Calculated properties

* CsBa₇Sc₄Nb₄O₂₄ (P4̄3m, cubic): r²SCAN enthalpy of formation -3.3 eV/atom
* NaSi₆N₄ (P1, triclinic): r²SCAN enthalpy of formation -0.8 eV/atom
* MgRhIr₂AlGe (Pnma, orthorhombic): r²SCAN enthalpy of formation -0.7 eV/atom
* V2CS2 (Cmmm), no spin: r²SCAN enthalpy of formation -0.5 eV/atom
* PrNiAs₂ (P2₁/m, monoclinic): r²SCAN enthalpy of formation -1.0 eV/atom
* MgAl2O4 (P21/m): r²SCAN enthalpy of formation -3.2 eV/atom; vs observed: MgAl2O4 (spinel, Fd-3m): formation enthalpy = -2300.3 kJ/mol (298 K, assessed for consistency with phase equilibria)
* NaCr4Ru(CO)20(C2HNF2)3(CN)F2 (P1): r2SCAN+rVV10 enthalpy of formation -0.7 eV/atom
* MgCd₂ZnTe₄ (I4̄, tetragonal): r²SCAN enthalpy of formation -0.7 eV/atom